| compound | space group | functional | remark | E_form [eV atom⁻¹] |
|---|---|---|---|---|
| AuLa2Ge3Si3 | #38 | SevenNet-0 (machine-learned potential) | - | -0.43 |
| GaIn3Te2Se2 | #156 | PBEsol+D3(BJ) | doubtful: it includes the strain energy of another functional's geometry | -0.29 |
| ordered WS1.5Se0.5 | #25 | DFT (LDA) | doubtful: it includes the strain energy of another functional's geometry | -0.96 |
| LiNaSb2F12 | #166 | DFT (PBE) | - | -2.53 |